Calculated properties

formula, theory, remark, activation energy Ea (reference: reactants adsorbed separately) [eV]
Ru(CH2CHCH2)2* + H* → Ru(CH2CHCH2)* + CH3CHCH2* step on the (0001) surface of Ru, rev-vdW-DF2, "this method missed its lab check; the barrier may be far too high, as the path may not begin at the reactant's lowest pose", 1.57
BH3* + Cl* → BH2* + HCl* step on the (321) surface of Mo, rev-vdW-DF2, "this method missed its lab check; the barrier may be too low, as DFT didn't follow the whole path", 2.92